Simulation summary

When trigonal SrBa<sub>2</sub>Te<sub>3</sub> [P-3m1, #164] (on the lattice of SrPb2Te3) is calculated with MS2, the m<sub>e</sub>* is 0.31 m0.

When rhombohedral Zr<sub>3</sub>MoSe<sub>6</sub> [R-3, #148] is calculated with PBEsol, the volume is 21.3 Å^3/atom.